| compound | space group | case | method | result | experiment |
|---|---|---|---|---|---|
| PbSi<sub>5</sub>Ge<sub>5</sub>C | Cm | - | GFN1-xTB (tight binding) | Hill shear modulus 38.96 GPa; Young's modulus E in the Hill approximation 100.8 GPa; Voigt-Reuss-Hill Poisson ratio ν<sub>VRH</sub> 0.294; longitudinal sound velocity v<sub>l</sub> (polycrystalline) 5.411 km s⁻¹; S-wave velocity of the polycrystalline material 2.923 km s⁻¹; elastic-constant Debye temperature T<sub>D</sub> 347.0 K | - |
| GaP | F-43m | on the lattice of InP | PBE | Hill shear modulus 32.31 GPa; Young's modulus E in the Hill approximation 61.19 GPa; elastic constant C<sub>11</sub> 58.20 GPa; elastic constant C<sub>12</sub> -1.44 GPa; elastic constant C<sub>44</sub> 34.09 GPa; Voigt-Reuss-Hill Poisson ratio ν<sub>VRH</sub> -0.053 | unstrained GaP (zincblende, F-43m): shear modulus 58 GPa (isotropic polycrystal average), Young's modulus 142.9 GPa (isotropic polycrystal average), Poisson's ratio 0.307 |
| AlBNP | P-6m2 | - | LDA | Hill shear modulus 51.15 GPa; Young's modulus E in the Hill approximation 127.8 GPa; elastic constant C<sub>11</sub> 441.2 GPa; elastic constant C<sub>12</sub> 155.1 GPa; elastic constant C<sub>13</sub> 6.65 GPa | - |
| SiGe | Imm2 | - | LDA | Hill shear modulus 60.81 GPa; Young's modulus E in the Hill approximation 147.5 GPa; Voigt-Reuss-Hill Poisson ratio ν<sub>VRH</sub> 0.212; calculated Vickers hardness (empirical relation) 9.183 GPa; longitudinal sound velocity v<sub>l</sub> (polycrystalline) 6.408 km s⁻¹ | - |
| Sn<sub>2</sub>CdSeTe<sub>2</sub> | P3m1 | - | SevenNet-0 (machine-learned potential) | Hill shear modulus 14.30 GPa; Young's modulus E in the Hill approximation 38.63 GPa; elastic constant C<sub>11</sub> 56.78 GPa; elastic constant C<sub>12</sub> 34.15 GPa; elastic constant C<sub>13</sub> 36.08 GPa; elastic constant C<sub>33</sub> 62.56 GPa | - |
| In<sub>3</sub>Ga<sub>3</sub>Al<sub>2</sub>Sb<sub>8</sub> | P3m1 | - | PET-OMat-S (machine-learned potential) | Hill shear modulus 21.89 GPa; Young's modulus E in the Hill approximation 55.82 GPa; elastic constant C<sub>11</sub> 71.88 GPa; elastic constant C<sub>12</sub> 29.80 GPa; elastic constant C<sub>13</sub> 20.59 GPa; elastic constant C<sub>33</sub> 86.26 GPa | - |
| Mg<sub>2</sub>HfSiO<sub>6</sub> | R3 | - | r2SCAN+D3(BJ) | Hill shear modulus 104.0 GPa; Young's modulus E in the Hill approximation 260.0 GPa; elastic constant C<sub>11</sub> 376.3 GPa; elastic constant C<sub>12</sub> 152.9 GPa; elastic constant C<sub>13</sub> 78.93 GPa | - |
| In<sub>5</sub>P<sub>2</sub>As<sub>3</sub> | R3m | - | PET-OMat-S (machine-learned potential) | Hill shear modulus 28.14 GPa; Young's modulus E in the Hill approximation 71.42 GPa; elastic constant C<sub>11</sub> 94.48 GPa; elastic constant C<sub>12</sub> 32.57 GPa; elastic constant C<sub>13</sub> 27.01 GPa; elastic constant C<sub>33</sub> 102.2 GPa | - |
| wurtzite AlSb | P63mc | - | r2SCAN | Hill shear modulus 31.79 GPa; Young's modulus E in the Hill approximation 80.12 GPa; elastic constant C<sub>11</sub> 102.4 GPa; elastic constant C<sub>12</sub> 37.28 GPa; elastic constant C<sub>13</sub> 25.74 GPa | AlSb (F-43m): Young's modulus 83 GPa (polycrystal, 298 K); AlSb (zincblende, F-43m): shear modulus 31.1 GPa (isotropic polycrystal average) |
| MgSnCS | R3m | - | PET-MAD-S 1.6 (machine-learned potential) | Hill shear modulus 25.08 GPa; Young's modulus E in the Hill approximation 65.31 GPa; elastic constant C<sub>11</sub> 95.72 GPa; elastic constant C<sub>12</sub> 45.65 GPa; elastic constant C<sub>13</sub> 23.55 GPa; elastic constant C<sub>33</sub> 118.1 GPa | - |
| SnS | Fm-3m | at the lattice parameters of SnSe | SevenNet-0 (machine-learned potential) | Hill shear modulus 18.03 GPa; Young's modulus E in the Hill approximation 45.49 GPa; elastic constant C<sub>11</sub> 68.57 GPa; elastic constant C<sub>12</sub> 13.40 GPa; elastic constant C<sub>44</sub> 13.48 GPa; Voigt-Reuss-Hill Poisson ratio ν<sub>VRH</sub> 0.262 | unstrained SnS (Pnma): shear modulus 14.5 GPa (ultrasonic pulse echo), Young's modulus 39.6 GPa (ultrasonic pulse echo), Poisson's ratio 0.37 (ultrasonic pulse echo) |
| HfV<sub>3</sub>N<sub>4</sub> | P4/mmm | - | GFN1-xTB (tight binding) | Hill shear modulus 86.66 GPa; Young's modulus E in the Hill approximation 228.0 GPa; elastic constant C<sub>11</sub> 363.0 GPa; elastic constant C<sub>12</sub> 148.7 GPa; elastic constant C<sub>13</sub> 115.0 GPa; elastic constant C<sub>33</sub> 373.4 GPa | - |
| RuCoRh | P3m1 | - | MACE-MPA-0 (machine-learned potential) | Hill shear modulus 145.2 GPa; Young's modulus E in the Hill approximation 368.4 GPa; elastic constant C<sub>11</sub> 504.0 GPa; elastic constant C<sub>12</sub> 179.2 GPa; elastic constant C<sub>13</sub> 138.1 GPa; elastic constant C<sub>33</sub> 475.4 GPa | - |
| Cu<sub>2</sub>AlB<sub>2</sub> | Cmmm | - | SevenNet-l3i5 (machine-learned potential) | Hill shear modulus 27.95 GPa; Young's modulus E in the Hill approximation 79.55 GPa; Voigt-Reuss-Hill Poisson ratio ν<sub>VRH</sub> 0.423; longitudinal sound velocity v<sub>l</sub> (polycrystalline) 6.115 km s⁻¹; S-wave velocity of the polycrystalline material 2.233 km s⁻¹; elastic-constant Debye temperature T<sub>D</sub> 345.8 K | - |
| In<sub>2</sub>GaAl<sub>2</sub>Sb<sub>5</sub> | R3m | - | PET-MAD-S 1.6 (machine-learned potential) | Hill shear modulus 23.63 GPa; Young's modulus E in the Hill approximation 60.59 GPa; elastic constant C<sub>11</sub> 81.83 GPa; elastic constant C<sub>12</sub> 30.55 GPa; elastic constant C<sub>13</sub> 25.61 GPa; elastic constant C<sub>33</sub> 90.16 GPa | - |
| LiLaVAs<sub>2</sub> | Pmmm | - | PET-OMat-S (machine-learned potential) | Hill shear modulus 44.01 GPa; Young's modulus E in the Hill approximation 108.9 GPa; Voigt-Reuss-Hill Poisson ratio ν<sub>VRH</sub> 0.237; longitudinal sound velocity v<sub>l</sub> (polycrystalline) 4.689 km s⁻¹; S-wave velocity of the polycrystalline material 2.752 km s⁻¹; elastic-constant Debye temperature T<sub>D</sub> 335.7 K | - |